At the optB88-vdW//rev-vdW-DF2 level, the decomposition of surface-bound MoCl₄ to surface-bound MoCl₃ and Cl on Mo(321) with 12.6 coadsorbed NH per nm² (1.11 nm² cell) (remark: the same calculation in rev-vdW-DF2 missed its lab check on clean surfaces' barriers) shows a TS energy shift, covered minus clean surface, gas-referenced of 2.07 eV. According to rev-vdW-DF2, the reaction Ru(CH2C(CH)CH2)(CO)3* → Ru(CO)3* + CH2C(CH)CH2* on Ru(0001) precovered with 12.6 O per nm² (1.59 nm² cell) (remark: this method missed its lab check on clean surfaces' barriers; the barrier may be too high, as the path starts above the reactants' lowest state; it binds differently on the clean surface; the clean surface's cell may differ in width; the clean surface's value is doubtful) has a TS energy shift, covered minus clean surface, gas-referenced of 4.96 eV.